DFT results

| formula | symmetry | theory | shear modulus (VRH average) [GPa] | Hill-averaged Young's modulus [GPa] | Poisson's ratio (Voigt–Reuss–Hill average) | speed of sound (longitudinal, polycrystalline) [km s⁻¹] | aggregate shear-wave velocity VS [km s⁻¹] | elastic-constant Debye temperature TD [K] |
|---|---|---|---|---|---|---|---|---|
| Li3POSe3 | Cm | MACE-MPA-0 (machine-learned potential) | 13.82 | 36.11 | 0.306 | 3.946 | 2.084 | 256.1 |